formula	space group	case	theory	result
rhombohedral CaBi3Fe3TiO12	R3	using the SrBi3Fe3TiO12 cell parameters	r2SCAN meta-GGA	net magnetic moment 0.75 μB per atom
trigonal Pb3Hg3S2Te4	P3m1	using the Cd3Hg3S2Te4 cell parameters	r2SCAN meta-GGA	mean distance to the nearest neighbour 2.769 Å; mean distance from the Pb site to its 4 nearest neighbours 2.941 Å
Hf2InN	R3m	-	DFT (PBEsol)	volume 16.4 Å³ per atom
orthorhombic ThBi	Imma	-	r2SCAN meta-GGA	theoretical band gap 0.00 eV